Simulation summary

1. In-doped zinc-blende Al0.75Sc0.25N (16.7% of cations replaced), stress-free, Al28Sc12In8N48 SQS supercell, one configuration: r2SCAN+rVV10 (remark: not checked against measurements) lattice parameter a 4.588 Å
2. an isolated pair of neutral S and Ni atoms, lowest electronic state found, head-on collision, by centre-of-mass energy: scalar-relativistic CCSD(T) (remark: not checked against measurements; less sure, as one determinant describes the pair poorly) r_min at 300 eV 0.684 Å
3. gaseous OsO4, name: osmium tetroxide: PBE0-D3(BJ)//ωB97X-D3(BJ) ionization energy without geometry relaxation 12.64 eV
4. amorphous InGaZnO4 (cooled at 3 K/ps), mean spectrum of 8 random O atoms, defect-free, quenched sample 2, 1 eV broadening, energy scale calibrated to ZnO's measured peak: r2SCAN with half a core hole (remark: such values missed their lab check; a learned potential made the glass) rising-edge energy at 0.25 Mb in the O K-edge absorption spectrum 531.86 eV, O K-edge absorption centroid position in the 528–548 eV window 538.64 eV, O K-edge XAS peak position (1st of 2 peaks) 535.5 eV, absorption peak position E_peak at the O K edge (peak 2 of 2) 538.6 eV
5. ordered Hf0.5Zr0.5O2 (space group Pc), copper replacing hafnium, ordered phase of the alloy, minimum-energy defect configuration at each q: DD-r2SCAN (remark: not checked against measurements) charge-state transition level (−3/−2) referenced to the VBM 4.62 eV, pressure coefficient of ε(-2/-3) − E_V 42 meV/GPa, ∂(E_CBM − ε(-2/-3))/∂P -29 meV/GPa
6. monoclinic HfO2 (space group P21/c), tantalum replacing hafnium, charge state -1, total spin 1, approximate point group C1: DFT-HSE06 total spin-up minus spin-down population of the Hf atoms 0.19 electrons, total spin-up minus spin-down population of the O atoms 0.53 electrons, total spin-up minus spin-down population of the Ta atoms 1.28 electrons
7. atomic Ti adsorbed on Si/Ti-terminated C54-TiSi2(131) (axes a < b < c): RPBE//rev-vdW-DF2 (remark: the same calculation in rev-vdW-DF2 missed its lab check) formation energy relative to Ti(s) 0.27 eV
8. Mo3Al (space group Pm-3n), off-center O on Al's site: LAK + defect scattering theory (remark: not checked against measurements) specific residual resistivity (dilute limit) 31.6 μΩ cm per at.%
9. gas-phase reaction SiH3(NC4H8) → SiH2 + pyrrolidine, NC4H8: pyrrolidino: r2SCAN-D4//PBE0-D3(BJ) (remark: not checked against measurements) enthalpy of reaction at 298 K 295.3 kJ/mol
10. sublimation 1/2 Cu2(C10H22N3)2(s) → CuC10H22N3(g) (C10H22N3 has SMILES CC(C)N=C([N-]C(C)C)NC(C)C), C2/c molecular crystal with 2 formula units in the primitive unit cell: rev-vdW-DF2 (remark: this method missed its lab check on differences between like compounds; this functional's sublimation energies depend on the pseudopotentials) energy of sublimation in the static-lattice approximation 295.1 kJ/mol, ΔH_sub(298 K) estimated as ΔE_static − 2RT 290.1 kJ/mol
11. initially bare TiN(111), ending in Ti, after replacing 6.5 N per nm² by 3 Cl each, 0.93 nm² cell: rev-vdW-DF2//r2SCAN+rVV10 (remark: a rebuilt layer, which a real surface needn't reach; its electronic state is in doubt; r2SCAN+rVV10's magnetism here may be an artefact; the slab may be too thin) electronic work function 5.04 eV, work function change relative to the unmodified surface 0.33 eV
12. ZrO2:(Y,Ta) in the polar Pca2₁ phase, on 12.5% and 12.5% of cation sites respectively, stress-free, Zr24Y4Ta4O64 SQS supercell, one configuration: r2SCAN+rVV10 effective coordination number of yttrium 6.7, average length of bonds to Y 2.260 Å, effective coordination number of zirconium 6.7, average length of bonds to Zr 2.147 Å, effective coordination number of tantalum 6.4, average length of bonds to Ta 2.037 Å
13. gas-phase ion-pair formation e⁻ + Hf(NMe2)3(OEt) → Hf(NMe2)2(OEt)⁺ + NMe2⁻ + e⁻: PBE0-D3(BJ)//ωB97X-D3(BJ) (remark: not checked against measurements) thermodynamic energy threshold E_thr at 0 K 8.92 eV
14. Ge–Ge oxidation by H2SO5(aq) in the GeH2(GeH3)-GeH3 cluster model of Ge, 3 additional explicit water molecules, 1 M preassociated etchant, single-step oxidation: ωB97M-V/SMD//B3LYP-D4 (remark: this method missed its lab check) ΔG of the reactant complex vs. separated reactants (25 °C) 26.2 kJ/mol, Gibbs free energy change from the separated reactants to the product complex at 25 °C -353.3 kJ/mol
15. aqueous Ga-As scission with H3PO4 as the etching species (Ga(OH)2(H2O)-AsH2 cluster for GaAs), 4 additional explicit water molecules, 1 M etchant, pathway in which the metal first binds the incoming group: r2SCAN-D4/SMD//B3LYP-D4 (remark: this method missed its lab check; the metal has fewer neighbors than in many solids, so may react far more easily than its film; the metal may hold too few waters; ωB97M-V's barriers on metals are below measured ones) Gibbs free energy barrier at 25 °C (largest rise from the reactants or any preceding minimum) 67.6 kJ/mol, decadic logarithm of the Eyring–Polanyi rate per bond in s⁻¹ at 25 °C with etchant at 1 mol dm⁻³ 0.9
16. Ni single atom on defective free-standing 1H-WS2 monolayer with a seven-atom vacancy (1 W + its 6 S neighbours): RPBE on r2SCAN+rVV10 geometries (remark: the same calculation in r2SCAN+rVV10 missed its lab check; the empty opening is metastable) E_bind at the most favourable binding site, free-atom reference, positive when bound 5.33 eV, ΔE_min (ref. adatom on pristine sheet) -2.96 eV